| Compound | Space group | Theory | Electric field gradient V<sub>zz</sub> at Se [×10²¹ V/m²] | Se quadrupolar asymmetry parameter η<sub>Q</sub> |
|---|---|---|---|---|
| Rb<sub>2</sub>FeSe<sub>2</sub> | Ibam | r2SCAN+rVV10 | -5.49 | 0.08 |